Computed values

Q: What does r2SCAN give for amorphous (SiO2)0.75(MgO)0.19(CaO)0.06 (remark: a learned potential made the glass)?
A: The DC dielectric constant is 5.357.